When B2H6 adsorbed on a free sheet of graphene (coverage 0.77 per nm², intact) is calculated with r2SCAN+rVV10, the min. nonbonded d(H···C), H in adsorbate, C in surface is 2.77 Å and the largest-magnitude change in B-H bond length on adsorption (signed) is 0.004 Å.